Computed values

At the r2SCAN+rVV10 level, K6O2BrCl (space group Cmmm, no. 65) shows a DOS effective mass md* of the conduction band of 0.41 m_e, a 300 K effective density of conduction-band states NC of 6.6e+18 cm⁻³, a spacing of the two lowest CBs of 1.61 eV, a valence-band hole effective mass of 2.0 m_e, a hole DOS effective mass of 4.1 m_e and an effective valence band density of states (300 K) of 2.1e+20 cm⁻³.

According to r2SCAN+U, Na2TlUCl6 (space group R3, no. 146) has a DOS effective mass md* of the conduction band of 1.6 m_e, a 300 K effective density of conduction-band states NC of 5.1e+19 cm⁻³, an energy offset of the next same-spin conduction band of 0.09 eV, an opposite-spin CB edge relative to the overall CB minimum of 0.07 eV, a hole DOS effective mass of 36 m_e and an effective valence band density of states (300 K) of 5.4e+21 cm⁻³.

According to r2SCAN+U, NiP2O7 (space group P-1, no. 2) has a DOS effective mass md* of the conduction band of 1.4 m_e, a 300 K effective density of conduction-band states NC of 4.2e+19 cm⁻³, a spacing of the two lowest CBs of 0.37 eV, a valence-band hole effective mass of 8.2 m_e, a hole DOS effective mass of 10 m_e and an effective valence band density of states (300 K) of 8.4e+20 cm⁻³.

At the r2SCAN+rVV10 level, RbLuTe2 (space group P6_3/mmc, no. 194) shows a DOS effective mass md* of the conduction band of 1.3 m_e, a 300 K effective density of conduction-band states NC of 3.6e+19 cm⁻³, a spacing of the two lowest CBs of 0.17 eV, a valence-band hole effective mass of 0.58 m_e, a hole DOS effective mass of 1.8 m_e and an effective valence band density of states (300 K) of 6.2e+19 cm⁻³.

At the r2SCAN+rVV10 level, C10H8N2 (space group P2_1/c, no. 14) shows a DOS effective mass md* of the conduction band of 4.6 m_e, a 300 K effective density of conduction-band states NC of 2.5e+20 cm⁻³, a spacing of the two lowest CBs of 0.00 eV, a valence-band hole effective mass of 4.6 m_e, a hole DOS effective mass of 5.3 m_e and an effective valence band density of states (300 K) of 3.1e+20 cm⁻³.

According to r2SCAN, Rb2AsO3F (space group Pnma) has a DOS effective mass md* of the conduction band of 0.51 m_e, a 300 K effective density of conduction-band states NC of 9.2e+18 cm⁻³, a spacing of the two lowest CBs of 1.02 eV, a valence-band hole effective mass of 5.6 m_e, a hole DOS effective mass of 7.4 m_e and an effective valence band density of states (300 K) of 5e+20 cm⁻³.

At the r2SCAN level, SrZnTeO5 (space group C2/c, no. 15) shows a DOS effective mass md* of the conduction band of 0.37 m_e, a 300 K effective density of conduction-band states NC of 5.6e+18 cm⁻³, a spacing of the two lowest CBs of 2.59 eV, a valence-band hole effective mass of 2.8 m_e, a hole DOS effective mass of 5.8 m_e and an effective valence band density of states (300 K) of 3.5e+20 cm⁻³.

According to r2SCAN, copper magnesium tin sulfide (Cu2MgSnS4) (space group I-42m, no. 121) has a DOS effective mass md* of the conduction band of 0.18 m_e, a 300 K effective density of conduction-band states NC of 1.9e+18 cm⁻³, a spacing of the two lowest CBs of 1.52 eV, a valence-band hole effective mass of 0.97 m_e, a hole DOS effective mass of 2.0 m_e and an effective valence band density of states (300 K) of 7.1e+19 cm⁻³.

According to r2SCAN+U, YVO3 (space group Imma, no. 74) has a DOS effective mass md* of the conduction band of 4.0 m_e, a 300 K effective density of conduction-band states NC of 2e+20 cm⁻³, an energy offset of the next same-spin conduction band of 0.30 eV, a valence-band hole effective mass of 7.0 m_e, a hole DOS effective mass of 11 m_e and an effective valence band density of states (300 K) of 8.6e+20 cm⁻³.

At the r2SCAN level, La3YO6 (space group Ia-3, no. 206) shows a DOS effective mass md* of the conduction band of 0.66 m_e, a 300 K effective density of conduction-band states NC of 1.4e+19 cm⁻³, a spacing of the two lowest CBs of 0.72 eV, a valence-band hole effective mass of 1.9 m_e, a hole DOS effective mass of 1.6 m_e and an effective valence band density of states (300 K) of 5.2e+19 cm⁻³.

According to r2SCAN, BiSb3O9 (space group P2_1/m, no. 11) has a DOS effective mass md* of the conduction band of 2.2 m_e, a 300 K effective density of conduction-band states NC of 8.2e+19 cm⁻³, a spacing of the two lowest CBs of 0.90 eV, a valence-band hole effective mass of 7.1 m_e, a hole DOS effective mass of 7.0 m_e and an effective valence band density of states (300 K) of 4.7e+20 cm⁻³.

According to r2SCAN+U, EuNiF5 (space group C2/c, no. 15) has a DOS effective mass md* of the conduction band of 20 m_e, a 300 K effective density of conduction-band states NC of 2.2e+21 cm⁻³, an energy offset of the next same-spin conduction band of 0.00 eV, a valence-band hole effective mass of 15 m_e, a hole DOS effective mass of 14 m_e and an effective valence band density of states (300 K) of 1.2e+21 cm⁻³.

According to r2SCAN+rVV10, BiSb3Te6 (space group R3m, no. 160) has a DOS effective mass md* of the conduction band of 0.29 m_e, a 300 K effective density of conduction-band states NC of 3.8e+18 cm⁻³, a spacing of the two lowest CBs of 0.09 eV, a valence-band hole effective mass of 0.16 m_e, a hole DOS effective mass of 0.16 m_e and an effective valence band density of states (300 K) of 1.5e+18 cm⁻³.

At the r2SCAN level, BaNd2In2O7 (space group P4_2/mnm, no. 136) shows a DOS effective mass md* of the conduction band of 0.38 m_e, a 300 K effective density of conduction-band states NC of 5.8e+18 cm⁻³, a spacing of the two lowest CBs of 0.20 eV, a valence-band hole effective mass of 1.0 m_e, a hole DOS effective mass of 2.6 m_e and an effective valence band density of states (300 K) of 1.1e+20 cm⁻³.

At the r2SCAN+rVV10 level, K2Zr(C2O4)3·2H2O (space group C2/c, no. 15) shows a DOS effective mass md* of the conduction band of 6.9 m_e, a 300 K effective density of conduction-band states NC of 4.5e+20 cm⁻³, a spacing of the two lowest CBs of 0.29 eV, a valence-band hole effective mass of 45 m_e, a hole DOS effective mass of 18 m_e and an effective valence band density of states (300 K) of 1.9e+21 cm⁻³.

At the r2SCAN+rVV10 level, Tl2PbHgCl4 (space group C2/m, no. 12) shows a DOS effective mass md* of the conduction band of 0.64 m_e, a 300 K effective density of conduction-band states NC of 1.3e+19 cm⁻³, a spacing of the two lowest CBs of 1.05 eV, a valence-band hole effective mass of 0.55 m_e, a hole DOS effective mass of 0.57 m_e and an effective valence band density of states (300 K) of 1.1e+19 cm⁻³.

According to r2SCAN, K4BiIn3O8 (space group R-3m, no. 166) has a DOS effective mass md* of the conduction band of 0.53 m_e, a 300 K effective density of conduction-band states NC of 9.8e+18 cm⁻³, a spacing of the two lowest CBs of 0.96 eV, a valence-band hole effective mass of 2.2 m_e, a hole DOS effective mass of 7.8 m_e and an effective valence band density of states (300 K) of 5.4e+20 cm⁻³.

At the r2SCAN+rVV10 level, Cs2ZnZrS4 (space group Fddd, no. 70) shows a DOS effective mass md* of the conduction band of 2.3 m_e, a 300 K effective density of conduction-band states NC of 8.7e+19 cm⁻³, a spacing of the two lowest CBs of 0.00 eV, a valence-band hole effective mass of 2.4 m_e, a hole DOS effective mass of 3.8 m_e and an effective valence band density of states (300 K) of 1.8e+20 cm⁻³.

According to r2SCAN+rVV10, C6H11AlCl2O (space group P-1) has a DOS effective mass md* of the conduction band of 2.9 m_e, a 300 K effective density of conduction-band states NC of 1.3e+20 cm⁻³, a spacing of the two lowest CBs of 0.32 eV, a valence-band hole effective mass of 4.9 m_e, a hole DOS effective mass of 9.3 m_e and an effective valence band density of states (300 K) of 7.1e+20 cm⁻³.

At the r2SCAN+rVV10 level, Cs4AuBrF2 (space group I4/mmm, no. 139) shows a DOS effective mass md* of the conduction band of 1.7 m_e, a 300 K effective density of conduction-band states NC of 5.5e+19 cm⁻³, a spacing of the two lowest CBs of 0.00 eV, a valence-band hole effective mass of 0.61 m_e, a hole DOS effective mass of 0.58 m_e and an effective valence band density of states (300 K) of 1.1e+19 cm⁻³.

At the r2SCAN+rVV10 level, Tl2TbErSe4 (space group P2/m) shows a DOS effective mass md* of the conduction band of 2.6 m_e, a 300 K effective density of conduction-band states NC of 1e+20 cm⁻³, a spacing of the two lowest CBs of 0.00 eV, a valence-band hole effective mass of 0.28 m_e, a hole DOS effective mass of 0.31 m_e and an effective valence band density of states (300 K) of 4.3e+18 cm⁻³.

At the r2SCAN level, K3P6N11 (space group P4_132, no. 213) shows a DOS effective mass md* of the conduction band of 0.66 m_e, a 300 K effective density of conduction-band states NC of 1.4e+19 cm⁻³, a spacing of the two lowest CBs of 0.50 eV, a valence-band hole effective mass of 2.0 m_e, a hole DOS effective mass of 1.8 m_e and an effective valence band density of states (300 K) of 6e+19 cm⁻³.

According to r2SCAN+rVV10, KLiPaCl6 (space group P-31c, no. 163) has a DOS effective mass md* of the conduction band of 30 m_e, a 300 K effective density of conduction-band states NC of 4e+21 cm⁻³, an energy offset of the next same-spin conduction band of 0.00 eV, an opposite-spin CB edge relative to the overall CB minimum of 0.33 eV, a hole DOS effective mass of 28 m_e and an effective valence band density of states (300 K) of 3.6e+21 cm⁻³.

At the r2SCAN+rVV10 level, C14H12CdO7 (space group Ima2, no. 46) shows a DOS effective mass md* of the conduction band of 10 m_e, a 300 K effective density of conduction-band states NC of 8e+20 cm⁻³, a spacing of the two lowest CBs of 0.00 eV, a valence-band hole effective mass of 35 m_e, a hole DOS effective mass of 19 m_e and an effective valence band density of states (300 K) of 2e+21 cm⁻³.

According to r2SCAN+U, Rb2KCo2F7 (space group Imm2, no. 44) has a DOS effective mass md* of the conduction band of 47 m_e, a 300 K effective density of conduction-band states NC of 8.1e+21 cm⁻³, an energy offset of the next same-spin conduction band of 0.00 eV, a valence-band hole effective mass of 27 m_e, a hole DOS effective mass of 22 m_e and an effective valence band density of states (300 K) of 2.5e+21 cm⁻³.

According to r2SCAN, Gd7LuO12 (space group I2_12_12_1, no. 24) has a DOS effective mass md* of the conduction band of 0.38 m_e, a 300 K effective density of conduction-band states NC of 6e+18 cm⁻³, an energy offset of the next same-spin conduction band of 0.45 eV, an opposite-spin CB edge relative to the overall CB minimum of 0.20 eV, a valence-band hole effective mass of 9.0 m_e and a hole DOS effective mass of 7.0 m_e.

At the r2SCAN level, Co2Ge3Se3 (space group R-3, no. 148) shows a DOS effective mass md* of the conduction band of 5.8 m_e, a 300 K effective density of conduction-band states NC of 3.5e+20 cm⁻³, a spacing of the two lowest CBs of 0.00 eV, a valence-band hole effective mass of 0.25 m_e, a hole DOS effective mass of 0.23 m_e and an effective valence band density of states (300 K) of 2.8e+18 cm⁻³.

At the r2SCAN+rVV10 level, La3GaSe6 (space group Cmc2_1, no. 36) shows a DOS effective mass md* of the conduction band of 2.2 m_e, a 300 K effective density of conduction-band states NC of 8.3e+19 cm⁻³, a spacing of the two lowest CBs of 0.00 eV, a valence-band hole effective mass of 1.5 m_e, a hole DOS effective mass of 2.3 m_e and an effective valence band density of states (300 K) of 8.9e+19 cm⁻³.

According to r2SCAN, Ta3AsP6O24 (space group R3, no. 146) has a DOS effective mass md* of the conduction band of 4.9 m_e, a 300 K effective density of conduction-band states NC of 2.7e+20 cm⁻³, a spacing of the two lowest CBs of 0.00 eV, a valence-band hole effective mass of 7.2 m_e, a hole DOS effective mass of 12 m_e and an effective valence band density of states (300 K) of 1.1e+21 cm⁻³.

According to r2SCAN+U, BaZnFe6O11 (space group R-3m) has a DOS effective mass md* of the conduction band of 2.7 m_e, a 300 K effective density of conduction-band states NC of 1.1e+20 cm⁻³, an energy offset of the next same-spin conduction band of 0.00 eV, an opposite-spin CB edge relative to the overall CB minimum of 0.43 eV, a valence-band hole effective mass of 4.6 m_e and a hole DOS effective mass of 3.6 m_e.

At the r2SCAN+U level, NiTe4O12 (space group P1, no. 1) shows a DOS effective mass md* of the conduction band of 0.88 m_e, a 300 K effective density of conduction-band states NC of 2.1e+19 cm⁻³, an energy offset of the next same-spin conduction band of 1.77 eV, an opposite-spin CB edge relative to the overall CB minimum of 0.02 eV, a valence-band hole effective mass of 1.7 m_e and a hole DOS effective mass of 1.9 m_e.

According to r2SCAN, TlOsF6 (space group R-3m, no. 166) has a DOS effective mass md* of the conduction band of 18 m_e, a 300 K effective density of conduction-band states NC of 1.9e+21 cm⁻³, an energy offset of the next same-spin conduction band of 0.00 eV, a valence-band hole effective mass of 13 m_e, a hole DOS effective mass of 19 m_e and an effective valence band density of states (300 K) of 2e+21 cm⁻³.